Simulation summary

1. triclinic MgGa2S2Se2 (P1, triclinic): PBEsol lowest optical phonon at the zone centre (negative if imaginary) 86.91 cm⁻¹